DFT results

formula; space group; system; method; remark; result
GaN; -; (N_i + Fe_Ga) complex, charge -1, Cs symmetry, local vibrational mode: the highest of 3, mainly a stretch of N-N; PBEsol at r2SCAN's lattice; -; wave number within the harmonic approximation 1125 1/cm
(CH3)2NNH2 adsorbed on Rh(111) precovered with 7.9 NH per nm²; -; 1.01 nm² cell; rev-vdW-DF2; -; "Bader charge on the adsorbate (net) 0.01 e; adsorbate-induced work function change -0.13 eV; highest adsorbate normal-mode frequency (harmonic approximation) 3268 1/cm"
amorphous In-Zn mixed oxide with a molar In-to-Zn ratio of 1:3; -; "O atom (bonded to 1 In and 3 Zn; 3.80 Å from the defect) at interstitial H (charge -1; as H on metal; nearest metals Zn at 1.6 Å, Zn at 1.8 Å, In at 2.2 Å, Zn at 2.6 Å and Zn at 3.4 Å)"; LAK on r2SCAN geometries; "such values missed their lab check; a learned potential made the glass; usually not the lowest form at this charge; includes a lasting rearrangement of the glass"; C_Q (e²qQ/h) of ¹⁷O 3.97 MHz
ferroelectric LiTaO3; R3c; B_Li defect; r2SCAN; this charge state isn't settled; "minimum B–O interatomic distance in charge state +2 1.41 Å; displacement of B from the lattice site in charge state +2 0.63 Å; minimum B–O interatomic distance in charge state +1 1.40 Å; displacement of B from the lattice site in charge state +1 0.63 Å; minimum B–O interatomic distance in charge state 0 1.48 Å; displacement of B from the lattice site in charge state 0 2.02 Å"
scission of surface-bound Zn(C2H5)F into surface-bound ZnF and C2H5 on Mo(110); -; -; rev-vdW-DF2; -; "breaking Zn-C bond distance at the TS 2.55 Å; imaginary frequency of the transition state (magnitude, rigid slab) 110 1/cm; net adsorbate charge at the transition state from Bader analysis -0.91 e; zero-point energy correction to the forward activation energy -0.01 eV"
decomposition SiFI2* → SiFI* + I* over Si-terminated IrSi(011), indexed with b < a < c; -; -; harmonic transition-state theory on rev-vdW-DF2; "this method missed its lab check on barriers; the saddle has no imaginary mode on a rigid slab"; "log10 of the rate constant of the forward reaction in s⁻¹ at 200 °C 11.2; log10 of the rate constant of the forward reaction in s⁻¹ at 300 °C 11.4; log10 of the rate constant of the forward reaction in s⁻¹ at 400 °C 11.6; log10 of the reverse reaction rate per site in s⁻¹ at unit coverages and 300 °C 5.6"
monoclinic HfO2; P2_1/c; Ru_Hf defect, net spin 0 μB at charge -2 and 1 μB at charge -3; HSE06; "a lower electronic state was found; one charge is never the lowest (negative U); such energies were too low in their lab check"; E_abs for electron photoemission to the conduction band from q = -3 (vertical) 3.02 eV
Si3N4; -; primary knock-on nitrogen atom, β-Si3N4 structure, on a threefold axis, bonded to 3 Si, 182-atom cell at 0 K, kicked about 3° off [11-20], 22° from pointing at a bonded neighbour, on a line that passes 0.2 Å from the N atom 4.8 Å ahead, one trajectory after a recoil of 32.6 eV; r2SCAN molecular dynamics; -; PKA displacement magnitude Δr(t = 293.91 fs) 2.63 Å
second transition state in the aqueous cleavage of the Si-N bond of Si(NHSiH3)2(OH)-NHSiH3 (a cluster model of silicon nitride) by F⁻ with NH4⁺; -; "3 further explicit waters, etchant at 1 mol/L, its parts already together, associative path; at this point: Si-N breaks"; B3LYP-D4/C-PCM; -; "length of the Si–N bond to the leaving group 2.615 Å; abs(ν_imag) 85 1/cm"
missing O atom near the interface of an Al2O3 film on Si(001); -; 6.7 Å into the amorphous Al2O3 from interface 1, the upper (001) face of Si against Al2O3, at a site bonded to 3 Al; HSE06; "one site in one model; this method missed its lab check"; isotropic hyperfine coupling constant A_iso of the 27Al nucleus with the most spin density, charge state +1 475.2 MHz
diffusion of the N vacancy along the (0001) twin boundary in WC-type TaN; -; -; r2SCAN; not checked against measurements; E_seg relative to the same defect in bulk TaN (negative = bound) -1.77 eV
the gas-phase reaction BCpCl2 → BCl2 + Cp; -; -; r2SCAN-D4//PBE0-D3(BJ); not checked against measurements; BDE at 298 K 326.8 kJ mol⁻¹
LaAlO3 (amorphous); -; reaction La-O + HF → La-F + H-O of one molecule with one La-O bond, at one 2.59 Å bond picked as typical, with the attacked La bonded to 7 O, and the leaving O to 1 Al and 3 La at angles of 92°, 99° and 102° to the bond; r2SCAN+rVV10; "this method missed its lab check on reaction energies; a learned potential made the glass; other bonds change too; the search is unsure in glasses with a metal; the molecule falls apart with no barrier"; "Gibbs energy of reaction ΔrG (25 °C, all partial pressures 1 bar) -0.15 eV; Gibbs energy of reaction ΔrG (400 °C, all partial pressures 1 bar) 0.44 eV; Gibbs energy of reaction ΔrG (900 °C, all partial pressures 1 bar) 1.19 eV"
SiH3Cl on a NiSi(010) surface terminated by both Ni and Si atoms (indexed with b < a < c); -; -; optB88-vdW//rev-vdW-DF2; "the same calculation in rev-vdW-DF2 missed its lab check; some starts fell apart, so it may be short-lived"; "ΔE_ads (negative for stable adsorption) -0.85 eV; ΔEf (vs. SiH4(g), HCl(g), H2(g)) -1.63 eV"
(101) surface of α-cristobalite SiO2 at an initial F coverage of 4.9 nm⁻² and an added HF coverage of 0.6 nm⁻²; -; reaction HF(g) → HF(surface, split or whole), 1.63 nm² cell; r2SCAN+rVV10; "not checked against measurements; a rebuilt layer, which a real surface needn't reach"; integral reaction energy at this coverage, averaged from zero coverage -0.48 eV
first transition state in the aqueous cleavage of the Si-N bond of Si(NH2)3-N(SiH3)2 (a cluster model of silicon nitride) by HF2⁻ with NH4⁺; -; "3 further explicit waters, etchant at 1 mol/L, its parts already together, associative path; at this point: Si-F forms"; ωB97M-V/SMD//B3LYP-D4; -; "Wiberg bond index (WBI) for the Si-N bond to the departing group 0.78; intrinsic atomic orbital partial charge on the central silicon atom 1.74 e; IAO atomic charge on the departing N atom -1.32 e; WBI of the forming Si–F bond 0.12"
Sc-doped orthorhombic Pbcn Hf0.5Zr0.5O2 with 6.25% of cation sites doped and charge-compensating O vacancies on 1.56% of O sites; -; stress-free, one quasi-random Hf15Zr15Sc2O63 cell; r2SCAN+rVV10; not checked against measurements; E − E_Pca2_1 105.1 meV per formula unit
gas-phase reaction CaEt2 → CaHEt + C2H4; -; -; CCSD(T)//PBE0-D3(BJ); "not checked against measurements; the saddle lies below the separated products"; ΔH‡_298K for a single step 75.3 kJ mol⁻¹
(2×1) Ge(100) with Cl on every dimer atom, one each; -; "etch step (*Ge)2GeCl2 + Cl2(g) → (*Ge)GeCl3 + *GeCl (Cl2 breaking the Ge-Ge back bond; once the site has reacted with 1 Cl2), 1.28 nm² cell"; rev-vdW-DF2//r2SCAN+rVV10; "r2SCAN+rVV10 missed its lab check on barriers; a lower path may exist; includes the strain of a crowded layer"; "activation energy from the adsorbed state 0.33 eV; relative energy of the transition state, with the separated reactants as zero 0.14 eV; reverse reaction barrier 2.14 eV; overall energy barrier (largest energy rise from any state to any later state) 0.33 eV"
amorphous Si4O5N2; -; one NO molecule; rev-vdW-DF2 on r2SCAN+rVV10 geometries; "not checked against measurements; a learned potential made the glass; the search can miss sites where the gas takes an electron or reacts"; median permeation barrier over 5 cells (highest point on the lowest-barrier path through the glass, relative to the free gas) 1.31 eV
gas-phase dissociative ionization e⁻ + GeMeCl2 → GeMeCl⁺ + Cl + 2 e⁻; -; -; B2GP-PLYP-D3(BJ)//ωB97X-D3(BJ); not checked against measurements; thermochemical threshold at 0 K 11.35 eV
amorphous mixed oxide of indium, gallium and zinc in the atomic proportions 1:4:1; -; "O atom (bonded to 3 Ga; 3.97 Å from the defect) at an O vacancy (charge +2; the missing O was bonded to 3 Ga; nearest metals Ga at 1.8 Å, Ga at 2.1 Å, Ga at 2.3 Å, In at 2.8 Å and Ga at 3.3 Å)"; LAK on r2SCAN geometries; "such values missed their lab check; a learned potential made the glass; includes a lasting rearrangement of the glass"; C_Q (e²qQ/h) of ¹⁷O 5.01 MHz
a-SiCN:H (21 at.% H, Si46N32C26H28); -; reaction Si-C + H2O → Si-OH + H-C of one molecule with one Si-C bond, at one 1.9 Å bond picked as typical, with the attacked Si bonded to 2 N and 2 C, and the leaving C to 2 H and 2 Si at angles of 107°, 110° and 112° to the bond; PBE0-D3(BJ) on r2SCAN+rVV10 geometries; "barely checked against measurements; the glass is a bond-switching model; this glass's gap and easiest reactions may be those of defects; probably about 0.2 eV too low, to judge by coupled cluster on molecules"; transition-state energy relative to the gas-phase molecule and pristine glass 2.30 eV
neutral S atom interacting with a neutral Se atom in vacuum; -; lowest electronic state found, head-on collision, by centre-of-mass energy; scalar-relativistic LDA; not checked against measurements; "minimum internuclear distance at a collision energy of 1 eV 1.564 Å; minimum internuclear distance at a collision energy of 3 eV 1.519 Å; minimum internuclear distance at a collision energy of 10 eV 1.408 Å; minimum internuclear distance at a collision energy of 30 eV 1.238 Å; minimum internuclear distance at a collision energy of 100 eV 0.983 Å; minimum internuclear distance at a collision energy of 300 eV 0.731 Å"